Task: estimate the r2SCAN result for the Co3NiPt5 (109) surface (I4mm, no. 107).
Answer: γ_surf 1.78 J/m2

Q: What does r2SCAN give for Fe3Ag (Pm-3m)?
A: The magnetic moment per atom is 2.16 Bohr magnetons per atom.

Q: What does r2SCAN give for the Nb2Mn3Be (10-12) surface (P63/mmc, no. 194)?
A: The electron work function is 3.97 eV.

Task: estimate the r²SCAN+U result for Na2FeAlMo2O10 (P-1, no. 2).
Answer: theoretical Eg (direct) 2.37 eV

Q: What does r²SCAN+U give for Fe3H9S2O15 (P1, no. 1)?
A: The density ρ is 3.01 g cm⁻³ and the decomposition energy ΔEd (compound minus competing phases) is 2 meV per atom.
As measured, Fe3H9S2O15 (hydronium jarosite, R-3m) has a density of 3.01 g/cm³.

Q: What does r²SCAN+DMFT at 600 K with J = 0.53 eV and a fixed double counting, paramagnetic give for Mo3Fe (Pm-3n, no. 223) (j: 0.53, double counting: fixed, bands: r2scan, kelvin: 600)?
A: The band gap of the paramagnetic state from DMFT is 0.0 eV, the effective mass enhancement from dynamical mean-field theory is 1.40, the Sommerfeld coefficient γ per formula unit from DMFT is 19.9 mJ/(mol K²), the maximum single-axis long-lived local moment of the paramagnetic phase from DMFT is 0.62 μ_B and the max. local √⟨m_z²⟩ (DMFT) is 1.82 μ_B.

Q: What does r²SCAN+rVV10 give for CuCoIn2Se5 (P-1, no. 2)?
A: The formation energy per atom is -0.48 eV atom⁻¹.

Task: estimate the r²SCAN+U result for Ca3Fe2Si4O14 (C2/c).
Answer: volume per atom 11.8 Å³/atom

Q: What does r2SCAN give for Ca2NiAg (Imma)?
A: The density ρ is 4.21 g cm⁻³, the decomposition energy ΔEd (compound minus competing phases) is 41 meV per atom, the cohesive energy (E_coh) is 3.09 eV atom⁻¹ and the total DOS at the Fermi energy is 0.51 per eV per atom.

Q: What does r2SCAN give for SrFe4C3 (P4/mmm)?
A: The largest local moment is 2.11 μ_B, the magnetisation μ0M is 0.00 T, the magnitude of the spin polarisation P at the Fermi energy is 0.00 % and the energy change from FM to the most stable non-FM ordering is -118 meV per magnetic atom.

Q: What does r²SCAN+rVV10 give for Fr4SnTe4 (P-43n, no. 218)?
A: The K0 is 14 GPa.

Task: estimate the r2SCAN result for Au2Ga2SiO4 (P3, no. 143).
Answer: density ρ 8.09 g cm⁻³, decomposition energy ΔEd (compound minus competing phases) 97 meV per atom, cohesive energy (E_coh) 4.89 eV atom⁻¹ and total DOS at the Fermi energy 0.09 per eV per atom

Task: estimate the r²SCAN+rVV10 result for Mg2Ga2PN5 (P21, no. 4).
Answer: density ρ 4.35 g cm⁻³, decomposition energy ΔEd (compound minus competing phases) 19 meV per atom and cohesive energy (E_coh) 4.69 eV atom⁻¹

Task: estimate the r2SCAN result for Ca2PdAs (Cmcm, no. 63).
Answer: volume per atom 26.5 Å³/atom

Task: estimate the GW (G0W0 from r²SCAN) result for lithium nitrate (LiNO3) (P6122, no. 178) (start: r²SCAN).
Answer: theoretical Eg 8.94 eV

Task: estimate the r²SCAN+U+rVV10 result for Co2HfSnO6 (Pmn21, no. 31).
Answer: magnetic moment per atom 0.00 Bohr magnetons per atom

Task: estimate the r²SCAN+rVV10 result for Sr2TiSiO6 (P212121, no. 19).
Answer: volume per atom 13.4 Å³/atom

Task: estimate the HSE06 result for Na2Mg6(CO3)7 (P-3, no. 147).
Answer: magnetic moment per atom 0.00 Bohr magnetons per atom

Q: What does r2SCAN give for monocalcium aluminate (CaAl2O4) (R-3m, no. 166)?
A: The magnetic moment per atom is 0.00 Bohr magnetons per atom.

Q: What does r2SCAN give for Ba5TbTe3 (P4/nmm, no. 129)?
A: The formation energy per atom is -1.28 eV atom⁻¹.

Task: estimate the derived from the RPA on the spins' coupling (on r²SCAN+U's orbitals) result for MgCrP4O12 (C2/c) (remark: too small to rank the orders).
Answer: RPA stabilisation of the most favourable antiparallel state with respect to the ferromagnet 0.0 meV per magnetic atom

Q: What does r²SCAN+rVV10 give for NaCl-type ThGe?
A: The formation energy per atom is -0.90 eV atom⁻¹.

Task: estimate the derived from ABINIT (r²SCAN) and from the RPA on formation and cohesion (on r²SCAN's orbitals) result for ZrRuSe (F-43m, no. 216).
Answer: formation energy difference (RPA − DFT) 0.08 eV atom⁻¹

Q: What does r2SCAN give for AuIrO4 (P21/c, no. 14)?
A: The density ρ is 11.37 g cm⁻³, the cohesive energy (E_coh) is 4.13 eV atom⁻¹ and the total DOS at the Fermi energy is 0.314 per eV per atom.